Simulation summary

- hexagonal BaPt5 (P6/mmm, hexagonal), -0.5% (0001) biaxial strain: LAK density of electronic states g(E) within roughly 0.2 eV on either side of the Fermi level 0.618 states/eV per atom, strain energy per atom 0.689 meV per atom, avg. in-plane stress (+ = tension) -0.885 GPa